Calculated properties

r2SCAN gives CoUPb₂O₆ (Fm3̄m) an E_f of -1.97 eV/atom.

PET-MAD-S 1.6+D3(BJ) (machine-learned potential) gives Cu₂TeBr₆ (R3̄) an E_f of -0.54 eV/atom.

PET-OMAD-S (machine-learned potential) predicts that InAg₂Ca (Fm3̄m) has an E_f of -0.32 eV/atom.

PBEsol gives Ni₃Co₃Mn₂ (P4mm) (remark: doubtful) an E_f of -0.01 eV/atom.

r2SCAN predicts that hexagonal tungstic oxide (P6/mmm) has an E_f of -2.27 eV/atom. In the lab, WO3 (P21/c) shows a formation enthalpy of -2.1839 eV/atom (298 K, yellow form).

PBEsol gives K₂H₂SeS (P1) an E_f of -0.69 eV/atom.

MS-PBEl gives AuLaAs (P3m1) (remark: doubtful: it includes the strain energy of another functional's geometry) an E_f of -1.10 eV/atom.

HSE06 gives Sc2PdCu2 (P4/mbm) (remark: doubtful: it includes the strain energy of another functional's geometry) an E_f of -0.45 eV/atom.

PET-OMat-S (machine-learned potential) predicts that Sn₂Cd₂AgCu₃Se₈ (C2) has an E_f of -0.36 eV/atom.

SevenNet-l3i5+D3(BJ) (machine-learned potential) gives BiCa₄Sb₃Se₈F₄ (I4mm) an E_f of -1.74 eV/atom.

SevenNet-0 (machine-learned potential) gives Fe3Al2Ge (P63/mmc) an E_f of -0.30 eV/atom.

r2SCAN gives Pt₄Ta₃ (I4/mmm) an E_f of -0.73 eV/atom.

PET-OMat-S (machine-learned potential) predicts that PtNiCo₈Ir₄ (C2) has an E_f of 0.02 eV/atom.

PBEsol predicts that Ba₄Pd₈As₄Bi₃Sb (Amm2) (remark: doubtful: it relaxed to a cell whose proportions differ from the given one's by over 8%) has an E_f of -0.73 eV/atom.

r2SCAN+D3(BJ) gives ZnCu₆ (R3̄) an E_f of -0.04 eV/atom.

PBEsol gives La₄Mg₄N₄S₃O (Cm) an E_f of -1.43 eV/atom.

MACE-MPA-0 (machine-learned potential) gives Sr₂SbNO₃ (Cmcm) an E_f of -1.90 eV/atom.

PET-OMAD-S (machine-learned potential) predicts that Cd₂AlAg₃Ba₃Ge₆ (F222) has an E_f of -0.40 eV/atom.

r2SCAN+SOC predicts that AgPdZr (I4mm) has an E_f of -0.48 eV/atom.

HSE06 gives Cs₂SiH₂F₄ (C2/m) (remark: doubtful: it includes the strain energy of another functional's geometry) an E_f of -2.26 eV/atom.

SOGGA gives SnZnY₂ (P2₁/m) (remark: doubtful: it includes the strain energy of another functional's geometry) an E_f of -0.60 eV/atom.

PBEsol predicts that magnesium sesquicarbide (C2/m) has an E_f of 0.20 eV/atom. When Mg2C3 (hexagonal) is measured, the formation enthalpy is 79.5 kJ/mol (298.15 K).

r2SCAN+D3(BJ) gives RuNbO4 (P-421m) an E_f of -2.12 eV/atom.

HSE06 gives SbAlTe₃ (P1̄) (remark: doubtful: it includes the strain energy of another functional's geometry) an E_f of -0.25 eV/atom.